Simulation summary

* MoSeTe [P-6m2], biaxially strained by -3% in the (0001) plane, cell otherwise fixed: rev-vdW-DF2 lowest optical phonon at the zone centre (negative if imaginary) 30.00 cm⁻¹